Computed values

PBEsol predicts that FeCo2Pd (space group P-6m2) has a formation energy of 0.12 eV per atom.
r2SCAN predicts that HgZn3S2Se2 (space group Pmm2) has a lattice constant a of 3.969 Å, a lattice constant b of 3.996 Å, a lattice constant c of 11.42 Å, a density of 5.672 g/cm³ and a mean distance to the nearest neighbour of 2.406 Å.